Simulation summary

## clean Ru(0001) surface, reaction Ru(dmbd)(CO)3 → C9H9O3Ru* + H* (by C-H scission; Ru(dmbd)(CO)3 = tricarbonyl(2,3-dimethylbutadiene)ruthenium) at a full inhibitor layer of ethanol (bound by EtOH → C2H5O* + ½ H2; 5.7 per nm²), less one molecule per cell,, 1.57 nm² cell
optB88-vdW//r2SCAN+rVV10 results
remark: not checked against measurements; the inhibitors move aside, over an unknown barrier
final-state energy with products adsorbed, relative to reactants at infinite separation: 0.42 eV